Task: estimate the DFT (r2SCAN) result for Ir$_3$Co$_2$Ca$_2$B$_4$ (space group Fmmm, orthorhombic).
Answer: interband ε2 (3 eV) 12 and interband ε2 (5 eV) 6.8